Computed values

| Compound | Space group | Case | Method | Mean nearest-neighbour distance [Å] | Average distance from the Zr site to its 3 nearest neighbors [Å] |
|---|---|---|---|---|---|
| Zr$_{4}$AlInN$_{2}$ | #187 | fixed Ti$_{4}$AlInN$_{2}$ cell | DFT (r2SCAN) | 2.317 | 2.153 |